RbNaO (P4/nmm), (100) surface, 10.1 Å film; BLYP+D3(BJ); conduction band minimum below the vacuum level 0.4 eV